First-principles data

[r2SCAN+U+rVV10] Co1 O6 P1 Sb1 (space group P312): max. atomic moment = 2.68 μ_B, saturation magnetization = 0.00 T, energy gain of the FM state over the most stable alternative spin configuration = -6 meV per magnetic atom